Computed values

Pt/Ir/Pt(111) sandwich structure; VASP (RPBE); d-band center relative to the Fermi level -2.29 eV; minimum exchange energy with the second layer 0.29 eV; OH adsorption energy minus the scaling prediction 0.08 eV; oxygen reduction overpotential 0.684 V